Computed values

Crystal, Space group, System, Method, Remark, Result
(11-20)-oriented rhombohedral AlCdSbSe surface, "R3m, No. 160", 15.2 Å thick film, HSE06, -, surface energy per unit area 0.44 J m⁻²
Sc5Al3N8, P2/m, "Ge substituting for Al (site 1 of 2), 1 in 6", r2SCAN+rVV10, -, calculated largest energy gap near the Fermi level 0.881 eV; calculated energy gap between occupied and unoccupied states 0.000 eV
Pt5PbSi, P4/mmm, "neutral Pb interstitial, 28-atom cell, from the pure elements", PET-MAD-S 1.6 (machine-learned potential), -, E_f 3.22 eV
monoclinic Tl2NaKO2, "Cm, No. 8", -, HISS, -, CBM effective mass 0.42 mₑ
rhombohedral PdCo6, "R-3m, No. 166", -, PET-OMat-S (machine-learned potential), without LO-TO splitting, highest Γ-point phonon frequency 262 cm^-1
cubic NiRhTa6, "Pm-3, No. 200", -, PBEsol, -, ΔH_f -0.21 eV per atom
BiGaO3, Pmc21, -, HISS, -, CBM effective mass 0.43 mₑ
ζ′-SnAu5, -, "vanadium on the Sn site, sublattice concentration 1/4", r2SCAN+D3(BJ)-ATM, doubtful, substitution energy 0.14 eV
tetragonal NpNa4O5, "I4/m, No. 87", "Cl on the O site (Cl_O) (6-fold site), sublattice concentration 1/15", MVS, -, total magnetic moment per cell 4 μ_B; largest local magnetic moment (spin contribution) 1.731 μ_B
(1 0 0)-oriented tetragonal CuPdHfSi2 surface, "I-4m2, No. 119", 3.8 Å thick film, HSE12s, doubtful, E_vac − E_F 4.21 eV
hexagonal AlZnMg, "P-62m, No. 189", -, PET-OMAD-S (machine-learned potential), -, elastic stiffness c44 30.58 GPa; ν (Hill average) 0.311
Ag2CdSnTe4, I-42m, "Se substituting for Te, 1 in 16", HISS, -, calculated largest energy gap near the Fermi level 0.933 eV; calculated energy gap between occupied and unoccupied states 0.933 eV